formula; space group; case; method; remark; energy of the pair relative to the two isolated defects [eV]
Zr₆S₃Se₈Cl; -; two-dimensional structure, closely spaced impurity pair; r2SCAN; doubtful; 0.210
Zr₂MgTi₅Ru₄; I4mm; closely spaced impurity pair; r²SCAN+SOC; doubtful: it includes the strain energy of another functional's geometry; 0.318